Computed values

Calculations on Ca₄Se₃Cl₂ (C2/m) with r²SCAN+rVV10 yield a cell volume per atom of 28 Å³/atom.